Calculated properties

Q: What does HSE06 on r²SCAN+rVV10 geometries give for perovskite (CaTiO$_{3}$)_8 containing 1 substitutional Hf at Ti positions (sp. gr. P1, zero external stress) (remark: not checked against measurements)?
A: The computed band gap E$_{g}$ is 4.08 eV.

Q: What does r²SCAN+rVV10//rev-vdW-DF2 give for Rh(CH$_{2}$CHCH$_{2}$)(CO) adsorbed on RhSi(011) (MnP type, b < a < c setting) with Si termination (remark: the same calculation in rev-vdW-DF2 missed its lab check)?
A: The formation energy ΔE$_{f}$ with respect to solid rhodium and gaseous CH$_{4}$, H$_{2}$O and H$_{2}$ is 3.55 eV.

Task: estimate the rev-vdW-DF2 result for the reaction CHC* → CH* + C* on Si-terminated HfSi(210) (axes b < c < a) (remark: the surface itself rearranges).
Answer: carbon–carbon distance in the transition structure (bond being broken) 2.27 angstrom, absolute value of the transition-state imaginary frequency, frozen slab 149 cm⁻¹, net adsorbate charge at the transition state from Bader analysis -3.11 e and E$_{ZPE}$(TS) − E$_{ZPE}$(IS) -0.07 eV

Q: What does r2SCAN give for interstitial F at the coincidence interface of tetragonal MoSi2(110) with β-Si3N4(0001) (interfacial solute density of one atom per 0.53 nm², 3:1 surface cells in coincidence at 29.9°, Si$_{3}$N$_{4}$ side strained by 3.1% and 2.8%) (remark: not checked against measurements; an idealized interface, with no sites tried inside the Si3N4; the fracture surfaces are metastable; includes a transfer of charge that parted faces wouldn't have)?
A: The E$_{FS}$^seg, bulk MoSi$_{2}$ interstitial site to Si$_{3}$N$_{4}$ fracture surface (negative if bound) is -6.96 eV.

Q: What does r²SCAN on HSE06 geometries give for a Cu$_{Hf}$ center in monoclinic HfO$_{2}$ (charge +1, spin 1, about C1 symmetry, nucleus: O with 3 Hf at 2.03 to 2.17 Å, 2.82 Å from the atom with the most spin) (remark: a lower, rearranged state exists; the ground state is unsure)?
A: The ¹⁷O quadrupolar coupling constant C$_{Q}$ is 1.65 MHz and the integrated spin magnetization in the atom's Voronoi volume is 0.039 electrons.

Task: estimate the r²SCAN+rVV10 result for one Cr atom on unsupported monolayer h-BN with one missing N atom (at the highest point of the minimum-energy path through the sheet).
Answer: structural deformation energy of the sheet 6.29 eV

Q: What does DD-r²SCAN give for an Ir$_{Ga}$ center in CuAu-type In$_{0.5}$Ga$_{0.5}$As (total magnetization (μB): 1 for q = +1, 2 for q = 0) (remark: the spin is unsure; such barriers missed their lab check, and real ones can be far lower)?
A: The classical electron capture barrier at charge +1 from the configuration coordinate diagram is 0.01 eV, the Marcus activation energy for electron capture by the defect in charge state +1 is 0.01 eV and the hole capture barrier from Marcus theory (initial charge state 0) is 0.15 eV.

Q: What does B3LYP-D4/C-PCM give for the transition state in the aqueous cleavage of the Ta-O bond of TaO(OH)2-OTaO(OH)2 (a cluster model of Ta2O5) by water (3 further explicit waters, in pure water, hydrolysis; at this point: Ta-O breaks)?
A: The tantalum–oxygen separation along the bond to the leaving group is 3.244 angstrom and the imag. freq. (abs. value) is 63 cm⁻¹.

Task: estimate the r²SCAN+rVV10 result for the reaction Al-O + H2 → Al-H + H-O of one molecule with one Al-O bond in Al$_{2}$O$_{3}$ glass (in the pre-reaction complex at one representative 1.78 Å Al–O bond, attacked Al coordinated by 5 O, leaving O by 3 Al at 129° and 136° to that bond) (remark: a learned potential made the glass).
Answer: separation between the Al under attack and the departing O 1.78 angstrom, distance of the molecule's attacking hydrogen atom from the attacked aluminum atom 3.15 angstrom, distance between the attacking H of the molecule and the transferred H 0.74 angstrom and distance between the leaving O and the transferred H 2.63 angstrom

Q: What does RPBE//rev-vdW-DF2 give for CH$_{3}$CH(CH$_{3}$)CH$_{3}$* → CH$_{3}$C(CH$_{3}$)CH$_{3}$* + H* on Ru(0001) (remark: the reactant is unbound in this method, so this means little)?
A: The barrier height from the adsorbed reactant to the transition state is 1.26 eV.

Q: What does r2SCAN give for AlN (P6$_{3}$mc, hexagonal) (B4 structure, fully relaxed (pure) shear in the (11$\bar{2}$2)[$\bar{1}$$\bar{1}$23] system)?
A: The modulus of rigidity at low strain is 141 GPa.

Task: estimate the r2SCAN result for W substituting for Al at the Σ5 (310)[001] symmetric tilt grain boundary in L1_2-Al$_{3}$Sc (1 solute atom per 1.06 nm²) (remark: not checked against measurements).
Answer: solute binding energy at the most stable site relative to a substitutional site in bulk Al$_{3}$Sc, negative if bound -1.50 eV